First-principles data

[harmonic transition-state theory on RPBE//rev-vdW-DF2] reaction Mo((CH3)3CN)2Cl2* → Mo((CH3)3CN)2Cl* + Cl* on Mo(110) precovered with 3.4 C2H5 per nm², supercell area of 1.75 nm² (remark: the saddle has no imaginary mode on a rigid slab; may be too fast, as any rise to the separated fragments isn't counted): log10(reaction probability per collision from the gas) at 300 °C, site blocking by the layer ignored = -8.7
[harmonic transition-state theory on RPBE//rev-vdW-DF2] the reaction CH3CH2I* → CH2CH2I* + H* on Ir(111) precovered with 2.9 CH2CHCH2 per nm², 1.03 nm² cell (remark: the layer rearranges into a higher form than its reference, and a lower one may exist; any barrier to entering the layer is left out; further bonds break past the saddle): log10(reaction probability per collision from the gas) at 300 °C, site blocking by the layer ignored = -17.0
[harmonic transition-state theory on optB88-vdW//rev-vdW-DF2] the reaction (CH3)3CNH2* → CH3C(CH2)(CH3)NH2* + H* on Ru(0001) precovered with 7.9 NH per nm², 1.02 nm² cell (remark: the same calculation in rev-vdW-DF2 missed its lab check on clean surfaces' barriers; any barrier to entering the layer is left out; may be too fast, as any rise to the separated fragments isn't counted): log10(reaction probability per collision from the gas) at 300 °C, site blocking by the layer ignored = -5.5
[harmonic transition-state theory on RPBE//rev-vdW-DF2] Rh(acac)(CO)2_ad → Rh(CH3C(O)CHC(CH2)O)(CO)2_ad + H_ad on rhodium (111) bearing 6.4 preadsorbed CH3 per nm², 1.57 nm² cell, acac: acetylacetonate (remark: the barrier may be too high, as the path starts above the reactants' lowest state; any barrier to entering the layer is left out; may be too fast, as any rise to the separated fragments isn't counted): log10(reaction probability per collision from the gas) at 300 °C, site blocking by the layer ignored = -24.7